First-principles data

formula	space group	functional	result
Fe4NiRh5	P4/mmm	DFT-r2SCAN	real permittivity ε′ at 633 nm 4.0; imaginary part of the dielectric constant at a wavelength of 633 nm 30
orthorhombic intermetallic Y6Au2Al	Immm, #71	DFT-r2SCAN	density of states at the Fermi energy 0.95 per eV per atom
hexagonal intermetallic Mg4RhIrSn2	P-6m2, #187	DFT-r2SCAN	calculated VBM–CBM gap 0.0 eV
rhombohedral intermetallic Ca2MgZn3	R-3m, #166	DFT-r2SCAN	average Bader volume of Ca 15.6 Å^3; average Bader volume of Mg 10.3 Å^3; average Bader volume of Zn 29.2 Å^3
orthorhombic strontium iron indium oxide Sr2FeInO5	Cmc2_1, #36	r2SCAN+U	per-atom electron population of the occupied O(2p) states 5.2; VBM-referenced center of mass of the occupied O 2p partial DOS -1.67 eV
monoclinic barium gadolinium fluoride BaGdF5	C2/c, #15	DFT-r2SCAN	formation energy -4.3 eV per atom
RbBe2PuCl8	R-3	r2SCAN+U	Js 0.19 T
Rb2NiPd2O6	C2/m	DFT-HSE06	size of the largest magnetic moment inside any nickel atomic sphere 1.71 μ_B
tetragonal intermetallic Mn2RhPt9	P4/mmm, #123	DFT-r2SCAN	Mn-3d N(EF) per eV per Mn atom 0.17; Rh-4d N(EF) per eV per Rh atom 1.60; Pt-5d N(EF) per eV per Pt atom 0.98
L21 PrCu2In	-	DFT-r2SCAN	real permittivity ε′ at 633 nm 5.6; imaginary part of the dielectric constant at a wavelength of 633 nm 22
orthorhombic intermetallic Sc2Mg3Co2	Cmmm, #65	DFT-r2SCAN	average Bader volume of Sc 12.4 Å^3; average Bader volume of Mg 20.9 Å^3; average Bader volume of Co 24.1 Å^3
orthorhombic sodium lead plutonium fluoride Na2PbPuF8	Pmmm, #47	DFT-r2SCAN	a-axis electron effective mass 4.8 mₑ